Simulation summary

- hydroxylated monoclinic ZrO2(-111) surface (4.5 bridging OH/nm²), Cl atom (bonded to Al, and to Zr of the surface; accepting an H bond from O) of intact adsorbed AlMe2Cl, coverage 0.75 per nm²: r2SCAN+rVV10 (remark: partly dissociated, with a bond stretched by over 18%; a bond of the surface opens) Cl-Al bond distance 2.61 angstrom, distance from adsorbate Cl to the bonded surface Zr atom 2.74 angstrom, H···acceptor distance of the hydrogen bond accepted from O 2.26 angstrom, vertical offset Δz from the highest non-H atom of the pre-adsorption surface 1.1 angstrom